DFT results

PBEsol on HSE06 geometries gives the complex formed by a silicon-on-boron substitution and a silicon-on-boron substitution (Si_B–Si_B) in zincblende boron nitride (charge +1, spin 1/2, about C2v symmetry, nucleus: N with 3 B at 1.57 Å and 1 Si at 1.73 Å, 1.73 Å from the atom with the most spin, mean of 2 alike) a ¹⁴N isotropic hyperfine coupling constant of 14.8 MHz, a ¹⁴N dipolar HFCC A_dip (A∥ = A_iso + 2A_dip) of 0.32 MHz, a ¹⁴N quadrupole coupling constant e²qQ/h of -0.69 MHz and a Voronoi atomic spin population ρ of 0.008 electrons.
HSE06 gives the complex formed by a beryllium-on-gallium substitution and an iron-on-gallium substitution (Be_Ga–Fe_Ga) in wurtzite gallium(III) nitride (charge 0, spin 3, about C1 symmetry, nucleus: N with 3 Ga at 1.94 Å, 3.83 Å from the atom with the most spin) (remark: a state with opposed spins is lower; not HSE06's ground state) a ¹⁴N isotropic hyperfine coupling constant of 5.05 MHz, a ¹⁴N dipolar HFCC A_dip (A∥ = A_iso + 2A_dip) of 6.14 MHz, a ¹⁴N quadrupole coupling constant e²qQ/h of 4.55 MHz, a η_EFG of 0.01, a Voronoi atomic spin population ρ of 0.803 electrons and an atomic s spin population ρs (PAW sphere) of 0.021 electrons.
r²SCAN on HSE06 geometries gives the complex formed by a gallium-on-aluminum substitution and a hydrogen interstitial (Ga_Al–H_i) in w-aluminium nitride (charge 0, spin 1/2, about Cs symmetry, nucleus: N with 4 Al at 1.88 to 1.93 Å and 1 H at 2.11 Å, 2.11 Å from the atom with the most spin) (remark: this charge is never the stable one; in a test radical the isotropic part was over 25% off the all-electron value) a ¹⁴N isotropic hyperfine coupling constant of 14.5 MHz and a ¹⁴N dipolar HFCC A_dip (A∥ = A_iso + 2A_dip) of 3.74 MHz.
PBEsol on HSE06 geometries gives a palladium-on-silicon substitution (Pd_Si) in beta-trisilicon tetranitride (charge -3, spin 1/2, about C1 symmetry, nucleus: N with 2 Si at 1.65 Å and 1 Pd at 2.13 Å, 2.13 Å from the atom with the most spin) a ¹⁴N isotropic hyperfine coupling constant of 46.9 MHz, a ¹⁴N dipolar HFCC A_dip (A∥ = A_iso + 2A_dip) of 7.96 MHz, a ¹⁴N quadrupole coupling constant e²qQ/h of -2.06 MHz and a Voronoi atomic spin population ρ of 0.170 electrons.